Calculated properties

Task: estimate the r2SCAN meta-GGA result for Sr2PtSi2 (C2/m).
Answer: imaginary part of the interband dielectric function at 0.5 eV 50, imaginary part of the interband dielectric function at 0.75 eV 18, imaginary part of the interband dielectric function at 1 eV 12, imaginary part of the interband dielectric function at 1.25 eV 11, imaginary part of the interband dielectric function at 1.5 eV 9.7 and imaginary part of the interband dielectric function at 2 eV 8.3

Q: What does HSE06 hybrid DFT give for Li2H2Te (#71)?
A: The theoretical smallest direct gap is 4.23 eV, the theoretical band gap including spin-orbit coupling is 3.53 eV and the theoretical SOC-corrected minimum direct gap is 4.05 eV.

Q: What does r2SCAN+rVV10 give for Nb2SiS10 (P21212)?
A: The average atomic basin volume of niobium from Bader analysis is 11.9 Å³, the average atomic basin volume of silicon from Bader analysis is 5.4 Å³ and the average atomic basin volume of sulfur from Bader analysis is 26.6 Å³.

Q: What does r2SCAN meta-GGA give for Y3P2S (#71)?
A: The average atomic basin volume of yttrium from Bader analysis is 15.0 Å³, the average atomic basin volume of phosphorus from Bader analysis is 30.4 Å³ and the average atomic basin volume of sulfur from Bader analysis is 27.9 Å³.

Task: estimate the HSE06 + spin-orbit coupling result for CaAgP (#189).
Answer: electron effective mass m* 0.07 m0

Task: estimate the r2SCAN meta-GGA result for Ag3Cd2RuO6 (#12).
Answer: magnetic moment 0.00 μB/atom

Q: What does r2SCAN meta-GGA give for Ba3Ir4Sn4 (I-43m)?
A: The ω_p is 2.46 eV, the v_F,rms is 3.07 ×10⁵ m/s and the bulk resistivity × electron mean free path is 26.8 ×10⁻¹⁶ Ω m².

Q: What does r2SCAN+rVV10 give for LiAlCr4Te8 (#216)?
A: The Pugh's ratio B/G is 2.15, the longitudinal sound velocity v_L is 3.83 km/s, the transverse wave speed c_T is 2.05 km/s, the mean sound velocity v_m is 2.29 km/s, the Θ_D is 229 K and the minimum lattice thermal conductivity is 0.50 W/(m·K).